We ran DFT-HSE06 on an O vacancy near the nitrided SiO<sub>2</sub>/4H-SiC interface (polar faces) (defect 1.5 Å deep in amorphous SiO<sub>2</sub> from interface no. 2, nitridated SiO<sub>2</sub> on the C face of (000-1) 4H-SiC, at a site bound to 2 Si) (remark: one site in one model; a metastable level; this method missed its lab check) and found that its trap energy E<sub>T</sub> − E<sub>V</sub> for the +2/+1 transition, with E<sub>V</sub> of 4H-SiC is 0.77 eV, its +2/+1 defect level measured down from the conduction-band bottom of 4H-SiC is 2.37 eV, its defect level (+2/+1) above E<sub>V</sub> of a-SiO<sub>2</sub> is 3.05 eV, its CTL (+2/+1) depth below the a-SiO<sub>2</sub> CBM is 4.42 eV, its trap energy E<sub>T</sub> − E<sub>V</sub> for the +1/0 transition, with E<sub>V</sub> of 4H-SiC is 0.47 eV and its +1/0 defect level measured down from the conduction-band bottom of 4H-SiC is 2.66 eV.